Calculated properties

HSE06 gives Hf_Al-Zr_Al in AlN (charge -1, spin 1/2, about Cs symmetry, nucleus: Al with 4 N at 1.83 to 1.90 Å, 3.22 Å from the atom with the most spin, mean of 2 alike) a ²⁷Al nuclear quadrupole coupling constant (NQCC) of -3.51 MHz, an electric field gradient asymmetry parameter of 0.74, a site spin magnetisation (Voronoi-cell integration) of 0.005 electrons, a local s-channel spin population (PAW-sphere projection) of 0.003 electrons and a site-projected net spin of p character (PAW sphere) of 0.002 electrons.